First-principles data

When a two-dimensional crystal of ordered W0.5Mo0.5S1.5Te0.5 is calculated with optB88-vdW (remark: doubtful), the electron affinity is 4.78 eV. When TiCoGeSi (Pmn21) is calculated with r²SCAN, the electronic density of states near the Fermi level (within about 0.2 eV) is 0.513 states/eV per atom. When Bi2O4Sr (C2/m) is calculated with rev-vdW-DF2, the effective mass of electrons is 0.45 m_0. When Bi5GeS4 (I4/m) is calculated with SevenNet-l3i5 (machine-learned potential) (remark: without LO-TO splitting), the highest phonon wavenumber at q = 0 (without LO–TO splitting) is 168 1/cm. We ran PET-OMAD-S (machine-learned potential) on C3Ge2HfSi4 (Imm2) (remark: doubtful: it includes the strain energy of another functional's geometry) and found that its ΔH_f is 0.08 eV/atom. When BaBiO6Pt (P312) is calculated with SevenNet-0 (machine-learned potential), the average volume per atom is 17.0 Å³/atom. We ran HSE06 on CuTe2Zr6 (P-62m) and found that its calculated bandgap energy is 0.00 eV. We ran Stillinger-Weber (force field) on ordered HgSe0.125Te0.875 (Pmm2) ((001)-plane biaxial strain: +2.4%, cell clamped out of plane) and found that its energy relative to the unstrained structure is 10.70 meV per atom and its average in-plane stress (σ_xx + σ_yy)/2 (tensile > 0) is 2.077 GPa. When Al10CuIr (Pmmm) is calculated with r²SCAN, the average volume per atom is 15.1 Å³/atom. We ran r²SCAN on calcite-type indium borate (R-3c) (ε_[1-100] = -2%, uniaxial) and found that its effective mass of electrons is 0.45 m_0. When K2P2Rb2Zn (R-3m) (ε_[1-100] = +2.4%, uniaxial) is calculated with LDA, the average volume per atom is 33.6 Å³/atom. We ran SevenNet-l3i5+D3(BJ) (machine-learned potential) on Ba2BiO6Sb (Cm) and found that its ΔH_f is -2.10 eV/atom. When Ag4Au3Cu2In3 (P3m1) is calculated with r²SCAN, the average volume per atom is 17.9 Å³/atom. We ran HSE06+BSE on In2O7Ti2 (C2/m) (under biaxial strain of +2% in the (001) plane) and found that its RI at 589 nm (incl. excitons) is 2.170. When Cu3Pt5 (Cmmm) is calculated with HSE06, the ΔH_f is -0.16 eV/atom. When IrLiO6Si2 (R3) is calculated with r²SCAN, the Voigt–Reuss–Hill shear modulus is 96.68 GPa, the Hill-averaged Young's modulus is 253.8 GPa, the c11 is 430.5 GPa, the c12 is 148.0 GPa and the c13 is 126.3 GPa.